Computed values

crystal; symmetry; theory; result
ScZrCoNiAs2; R3m, No. 160; Meep, on r2SCAN with the gap of HSE06; "wire-grid polarisation extinction ratio for 365 nm light 59.6 dB; wire-grid polarizer transmittance at 365 nm 57 %"
NiPdO2; Pmmm, No. 47; hybrid DFT (HSE06); cell volume per atom 11.1 Å³/atom